First-principles data

The reaction Ru(PhEt)(Et-chd·H)* + H2 → RuH(PhEt)* + Et-chd·H2 on a-HfO2 substrate with 6.7 OH per nm² after the Ru(PhEt)(Et-chd) precursor has reacted with a surface O-H group to give bound O-Ru(PhEt)(Et-chd·H) (simulation cell cross-section 1.19 nm²) was studied in ωB97M-V//r2SCAN+rVV10 (remark: not checked against measurements; one patch of a glass that a learned potential made; the precursor's own reaction is doubtful), where its reaction energy with the products still adsorbed, referenced to the separated reactants equals 0.58 eV, its overall reaction energy, separated reactants to separated products equals 0.89 eV and its energy required to desorb the gaseous product equals 0.32 eV.

Within RPBE//r2SCAN+rVV10, the reaction Ru(cymene)(chd) → C16H21Ru* + H* (by C-H scission; Ru(cymene)(chd) = (1,3-cyclohexadiene)(p-cymene)ruthenium) on bare Pt(111) (1.07 nm² cell) (remark: r2SCAN+rVV10 missed its lab check on barriers; a higher saddle may lie on the way; crowded by its periodic images; its electronic state is in doubt) is found to have a transition-state energy relative to the separated reactants of 1.79 eV.